[PBEsol ΔSCF on r²SCAN+rVV10 geometries] clean Ru(0001), surface Ru atom (bonded to 9 Ru, and to C of the adsorbate; level with the adsorbate-free surface's top heavy atom; one of 3 alike) beside intact adsorbed CH3, coverage 0.99 × 10¹⁴ cm⁻²: binding energy of the Ru 3d5/2 photoemission line (zero at the Fermi level, calibrated using one measured line) = 279.80 eV, Ru 3d5/2 core-level shift with respect to the substrate line = -0.19 eV
[RPBE ΔSCF on r²SCAN+rVV10 geometries] bare RuAl(110), surface Ru atom (bonded to 6 Al and 4 Ru, and to C and Co of the adsorbate; 0.2 Å above the adsorbate-free surface's top heavy atom; one of 2 alike) beside reacted dicobalt hexacarbonyl tert-butylacetylene (split into C10H9Co2O4 (on Al and Ru), 2 × CO (on Ru) and H (on Ru)), coverage 1.00 per nm² (remark: its lab check passed, but had no case like this; its calibration, in a metal, may not carry over; other products may be lower): binding energy of the Ru 3d5/2 photoemission line (zero at the Fermi level, calibrated using one measured line) = 279.41 eV